Calculated properties

PBE0-D3(BJ)//ωB97X-D3(BJ) run on gaseous BH2(NiPr2), name: (diisopropylamino)borane finished: vertical ionisation energy (VIE) = 8.94 eV
r2SCAN meta-GGA run on wurtzite AlN (space group P63mc), C on N's site next to Ga on Al's site, charge -1, atom: C with 3 Al at 1.89 Å and 1 Ga at 1.92 Å, part of the defect finished: ground-state Bader charge of C = -2.62 e
ωB97M-V/C-PCM//B3LYP-D4 with no outer waters run on the aqueous half-reaction [GeCl(OH)3] + 2 H⁺ + 2 e⁻ ⇌ [GeCl(OH)(H2O)2] (remark: the same calculation in ωB97M-V/SMD missed its lab check) finished: standard electrode potential vs SHE = -0.21 V
HSE06-D3(BJ)//r²SCAN+rVV10 run on SnF4 (001) surface, ligand transfer F* + Hhfac → hfac* + HF, which hands hfac to a top Sn atom (originally bonded to 6 F), 1.65 nm² supercell (remark: not checked against measurements) finished: energy of the deepest well located, relative to the separated reactants = -0.42 eV, reaction energy from the most strongly bound state found to the separated products = 0.59 eV
r²SCAN on PBEsol geometries run on Ru60Ta15C25 with an amorphous structure, quenched from the melt (remark: some light atoms bonded to each other; a learned potential made the glass) finished: rough relative contribution of ruthenium to the PDOS at the Fermi level = 86 %, rough relative contribution of tantalum to the PDOS at the Fermi level = 11 %, rough relative contribution of carbon to the PDOS at the Fermi level = 3 %
PBEsol + non-self-consistent spin-orbit coupling on rescaled r²SCAN geometries run on PdSi (palladium monosilicide) (space group Pnma), substrate-free layer, 0.56 nm thick, parallel to the (100) plane, 8-atomic-layer slab, both surfaces Si-terminated, unrelaxed spacing of 0.97 Å to the subsurface Pd layer, T = 300 K, transport along [001] (remark: not checked against measurements) finished: ballistic conductance normalised to width = 3.16 G₀/nm, ballistic electrical conductance divided by cross-section area = 0.441 ×10¹⁵ S/m², ballistic conductance per unit area relative to bulk = 0.954, conductivity normalised by its bulk value at the same constant τ = 0.420
r²SCAN+rVV10 run on alpha-cristobalite SiO2 (101) surface carrying 4.9 × 10¹⁴ single silanols/cm², band of the rock of CH3 bonded to Si (mixed with the antisymmetric Si-C stretch of CH3 bonded to Si; the 2nd highest in wavenumber of 3 such; 2 modes per cell) at the reacting site after the step O-H* + SiMe3(NMe2) → O-SiMe3* + HNMe2, 1.6 nm² surface cell (remark: the product may have lower forms) finished: relative weight of the specified vibration in the band = 53 %
HSE06-D3(BJ) on r²SCAN+rVV10 geometries run on one Xe atom on free-standing graphene with a C6-ring vacancy (remark: r2SCAN+rVV10 missed its lab check on the few such cases measured) finished: energy of physisorption (negative if energetically favourable) = -0.242 eV
r2SCAN meta-GGA run on O-site vacancy in amorphous quaternary In–Si–Zn–O, In:Si:Zn = 3:1:2, site-averaged (remark: a learned potential made the glass; not checked against measurements) finished: E_m,min for one vacancy hop, q = +2 = 0.71 eV
TASK on r²SCAN+rVV10 geometries run on 2H-MoS2 (P63/mmc) with Re on 3.12% of the Mo sites (5.8×10²⁰ cm⁻³), bulk layered crystal, periodic array of neutral dopants, at the undoped r2SCAN+rVV10 lattice, no spin-orbit coupling (remark: the same calculation in HSE06 missed its lab check; the band edge that is followed isn't the host's outermost in this method) finished: calculated doping-induced band gap change between the host-like band edges = -0.009 eV
optB88-vdW//rev-vdW-DF2 run on surface reaction SiH(CH3)3(ads) → SiH(CH3)2(ads) + CH3(ads) on Ir(111) at an initial CH3 coverage of 7.8 nm⁻², supercell area of 1.03 nm² (remark: the same calculation in rev-vdW-DF2 missed its lab check on clean surfaces' barriers; only an estimate, as no saddle converged) finished: E_a from the adsorbed reactant = 2.96 eV, transition-state energy relative to the gas-phase reactant = 2.53 eV, change in transition-state energy from the clean surface, with both energies relative to the gas = 2.01 eV
r²SCAN+rVV10//rev-vdW-DF2 run on H2* → 2H* step on Ru(10-15) precovered with 2,3-dimethylbutadiene (dmbd) at 1.8 per nm², 1.69 nm² cell, dmbd: 2,3-dimethylbutadiene (remark: the same calculation in rev-vdW-DF2 missed its lab check on clean surfaces' barriers; an adsorbed state may be short-lived; it may split as it lands; no saddle was found on the path) finished: maximum energy along the proposed reaction path, relative to the adsorbed reactant = 0.00 eV
r²SCAN+rVV10 run on clean m-HfO2(001), C atom (bonded to 3 H and Si; one of 3 alike) of intact adsorbed SiHMe3, surface coverage 0.95 nm⁻² (remark: the surface is metastable, as it has a lower form; at best metastable, as a reacted form is lower) finished: length of the C–H bond = 1.09 Å, length of the C–Si bond = 1.86 Å, vertical offset Δz from the highest non-H atom of the pre-adsorption surface = 2.9 Å
optB88-vdW on rev-vdW-DF2 geometries run on bare rutile SnO2(110), ordered monolayer of the amine C8H19N (R-NH2 → RNH2*, R = octyl) (remark: not checked against measurements; sensitive to the slab's thickness; a small difference, which magnifies errors; at one density or more, not every molecule is bonded to the surface) finished: incremental reaction energy per added molecule (3.11 → 4.66 nm⁻², negative if exothermic) = -1.2 eV
rev-vdW-DF2 on r²SCAN+rVV10 geometries run on amorphous MgAl2O4, one triplet O2 molecule (remark: not checked against measurements; a learned potential made the glass; the search can miss sites where the gas takes an electron or reacts; for the intact gas, which may also react with the glass; in some cells the gas is partly an ion, which semilocal DFT favours, or some of the gas's spin passes to the glass, or one of the path's saddles is unconfirmed, so the barrier may be too low, or a lower path may be missing, or what the saddle joins is unconfirmed, or another electronic state may be lower, or the top is approximate, as no saddle converged, or the gas reacts beyond the saddle, or the barrier is only a lower bound for its path) finished: energy barrier for permeation from the gas phase to the highest saddle point on the most favourable path through the glass, median across 5 simulation cells = 3.26 eV, migration barrier from the lowest-energy site to the highest saddle point on the most favorable path through the glass, median across 5 simulation cells = 2.52 eV
r²SCAN ΔSCF run on amorphous In-Ga-Zn oxide (In:Ga:Zn = 1:2:1), Zn atom (neighbours O at 1.94, 2.03 and 2.05 Å; H at 1.64 Å; nearest metal Ga at 3.15 Å; 1.64 Å from the defect) at interstitial H (charge -1; as H on metal; nearest metals Zn at 1.6 Å, Ga at 1.9 Å, Ga at 3.0 Å, Ga at 3.1 Å and Ga at 3.2 Å) (remark: not checked against measurements; a learned potential made the glass; usually not the lowest form at this charge; without the cell's charged background, about 0.2 eV higher per unit of positive charge) finished: zinc 2p core-level binding energy minus its mean value in the film without defects = -0.11 eV
PBE0-D3(BJ)//ωB97X-D3(BJ) run on gas-phase dissociative electron attachment e⁻ + VH(vinyl)3 → V(vinyl)3 + H⁻ (remark: not checked against measurements) finished: thermodynamic energy threshold E_thr at 0 K = 1.27 eV
HSE06 hybrid DFT run on sinoite (disilicon dinitride oxide), phosphorus–boron complex (P_Si–B_Si), charge-state-specific ground-state geometry (remark: the pair may not be bound; not checked against measurements) finished: thermodynamic transition level ε(0/-2) relative to the valence band maximum at a hydrostatic volumetric strain of -1.5% = 5.310 eV, thermodynamic transition level ε(0/-2) relative to the valence band maximum at a hydrostatic volumetric strain of +1.5% = 5.209 eV, ε(0/-2) − E_VBM at +2% biaxial (001) strain = 5.231 eV, Fermi level above E_V at which the stable charge state changes between 0 and -2, at -1% strain under uniaxial stress along [100] = 5.223 eV, Fermi level above E_V at which the stable charge state changes between 0 and -2, at +1% strain under uniaxial stress along [100] = 5.290 eV
r2SCAN meta-GGA run on TiSi (titanium monosilicide) (space group Pnma), substrate-free layer, 2.93 nm thick, parallel to the (100) plane, 36-atomic-layer slab, Ti-terminated on both sides, unrelaxed spacing of 0.86 Å to the subsurface Si layer, T = 300 K, transport along [010], projected onto atomic spheres finished: relative contribution of atomic layer 7 from the top (silicon) to the ballistic conductance = 0.3 %, relative contribution of atomic layer 8 from the top (titanium) to the ballistic conductance = 4.9 %, relative contribution of atomic layer 9 from the top (titanium) to the ballistic conductance = 4.9 %, relative contribution of atomic layer 10 from the top (silicon) to the ballistic conductance = 0.3 %, relative contribution of atomic layer 11 from the top (silicon) to the ballistic conductance = 0.3 %, relative contribution of atomic layer 12 from the top (titanium) to the ballistic conductance = 4.5 %
ωB97M-V/SMD//B3LYP-D4 run on the first intermediate in the aqueous cleavage of the Zr-O bond of Zr(OSiH3)2(OH)-OSiH3 (a cluster model of a silicate of Zr) by HF, 3 further explicit waters, etchant at 1 mol/L, a path on which the metal first binds the new group; at this point: with the bond whole and a new group other than water on the metal finished: Wiberg bond index of the Zr–O bond to the leaving group = 0.61, net atomic charge of the zirconium centre from intrinsic atomic orbitals = 1.76 e, net atomic charge of the leaving O from IAO population analysis = -0.98 e, bond order (Wiberg) of the new Zr–F linkage = 0.65
ωB97M-V/SMD//B3LYP-D4 run on the second intermediate in the aqueous cleavage of the Si-H bond of Si(SiH3)F2-H (a cluster model of silicon) by OH⁻ with N(CH3)4⁺, 3 further explicit waters, etchant at 1 mol/L, its parts already together, associative path; at this point: with the bond broken and a new group on the center finished: net atomic charge of the silicon centre from intrinsic atomic orbitals = 1.64 e, net atomic charge of the leaving H from IAO population analysis = -0.63 e, bond order (Wiberg) of the new Si–O linkage = 0.86
PBEsol ΔSCF on HSE06+D3(BJ) geometries run on HfO2 (amorphous) on WS2 (monolayer), O atom (bonded to 3 Hf at 2.00 to 2.18 Å; 2.4 Å from the defect's centre; 4.1 Å into the amorphous HfO2 from the interface) at an O vacancy (charge +1; spin moment 1 μB; 3.2 Å into the amorphous HfO2 from the interface) in a stack (remark: atoms' shifts narrowly missed their lab check; one small model of the interface; the mean of any spin-split line) finished: XPS binding-energy shift of O 1s from the same atom's defect-free value = 0.40 eV
HSE06 on r²SCAN geometries run on gallium zinc oxide (amorphous, 1 Ga per 1 Zn), O atom (bonded to 1 Ga and 2 Zn; 3.36 Å from the defect) at an O vacancy (charge 0; the missing O was bonded to 2 Ga and 1 Zn; nearest metals Zn at 1.5 Å, Ga at 1.6 Å, Ga at 2.5 Å, Zn at 3.0 Å and Ga at 3.3 Å) (remark: such values missed their lab check; a learned potential made the glass) finished: ¹⁷O quadrupole coupling C_Q (eQV_zz/h) = 5.79 MHz
ωB97M-V/C-PCM//B3LYP-D4 run on Ta-O bond breaking by HF2⁻(aq) in Ta2O5 modeled as a TaO(OH)2-OTaO(OH)2 cluster, no further explicit waters, etchant at 1 mol/L, a path on which the metal first binds the new group (remark: this method missed its lab check; includes the metal's uptake of water; the metal may hold too few waters; with so few waters the separated reactants lie too high, so the etchant seems too reactive; forms with a further bridge, which can be much lower, were left out) finished: ΔG(separated reactants → reactant complex) at 25 °C = -2.2 kJ/mol, activation free energy ΔG‡ from the isolated reactants to TS1 at 25 °C (H transfer with formation of the Ta-F bond) = 0.9 kJ/mol, relative free energy ΔG of IM1 at 25 °C (bond still intact, new ligand other than water at the metal centre, separated reactants taken as zero) = -64.2 kJ/mol, Gibbs energy of the 2nd intermediate with respect to the infinitely separated reactants at 25 °C (bond retained, new group other than water coordinated to the metal) = -138.1 kJ/mol, ΔG(separated reactants → product complex) at 25 °C = -73.2 kJ/mol